DFT results

| Crystal | Space group | System | Functional | Remark | Result |
|---|---|---|---|---|---|
| MoVSTe$_3$ | P3m1 | - | r²SCAN+rVV10 | doubtful: it includes the strain energy of another functional's geometry | heat of formation -0.49 eV atom⁻¹ |
| Zr$_2$HfCN$_2$ | I4/mmm | - | PET-OMat-S (machine-learned potential) | without LO-TO splitting | maximum zone-center phonon frequency (no LO-TO splitting) 561 cm^-1 |
| FeAs4 | C2/c | +4.5% biaxial strain in the (100) plane | PBEsol | - | energy relative to the unstrained structure 46.30 meV per atom; mean in-plane stress (negative in compression) 8.555 GPa |
| HfTi$_7$Si$_8$ | Pmmm | - | PBEsol | - | a-axis length 3.647 Å; lattice constant b 7.618 Å; c 8.375 Å; calculated density 5.269 g/cm^3; mean nearest-neighbor separation 2.627 Å |